compound  space group  functional  remark  result
Ca2ZnSi2  C2/m, monoclinic  DFT (r2SCAN)  -  plasma frequency 2.17 eV; rms Fermi velocity 3.87 ×10⁵ m/s; resistivity times mean free path 47.3 ×10⁻¹⁶ Ω m²; lowest plasma frequency 1.25 eV; highest plasma frequency 3.17 eV; resistivity times mean free path along best axis 25.1 ×10⁻¹⁶ Ω m²
GaNbO4 (gallium orthoniobate)  Pnc2, orthorhombic  DFT (r2SCAN)  -  electrons per atom (filled shells, O 2p) 4.9; band centre from the valence band top (filled shells, O 2p) -2.52 eV
ScHf4N5  R-3m, rhombohedral  DFT (r2SCAN)  metallic, and in good metals electrons carry most of the heat  bulk over shear modulus 1.59; longitudinal sound speed 6.41 km/s; transverse sound speed 3.75 km/s; mean sound speed 4.16 km/s; Debye temperature 548 K; minimum lattice thermal conductivity 1.5 W/(m K)
CeCoH6  R-3m, rhombohedral  DFT (r2SCAN)  -  electrons per atom (filled shells, Ce 5d) 1.8; band centre from the valence band top (filled shells, Ce 5d) -4.35 eV; electrons per atom (filled shells, Ce 4f) 1.2; band centre from the valence band top (filled shells, Ce 4f) -0.33 eV; electrons per atom (filled shells, Co 3d) 7.9; band centre from the valence band top (filled shells, Co 3d) -2.46 eV